Simulation summary

short-circuited TiN(111)/Hf₀.₅Zr₀.₅O₂(001)/TiN(111) capacitor with a polar Pca2_1 film and N-terminated electrodes, 8 cation planes thick, ordered alloy, rock-salt TiN strained to fit the film, abrupt single-domain model, polarization counted from cubic fluorite, with 1/2 O removed for each outermost cation at its top interface, polarized toward the top interface, at the interface that the polarization points toward | r2SCAN+rVV10 (remark: not checked against measurements; an electrode reconstructed; the film reconstructed here) | areal density of Hf(film)–N(electrode) contacts: 10.1 per nm² | closest Hf(film)···N(electrode) contact: 2.20 Å | average Hf(film)–N(electrode) contact distance: 2.32 Å | areal density of Zr(film)–N(electrode) contacts: 11.4 per nm² | closest Zr(film)···N(electrode) contact: 2.20 Å | average Zr(film)–N(electrode) contact distance: 2.42 Å